- CrCo2Zn2 (I4/mmm): r2SCAN DOS at E_F 0.40 per eV per atom
- CaZr4S8 (R-3m): r2SCAN DOS at E_F 0.36 per eV per atom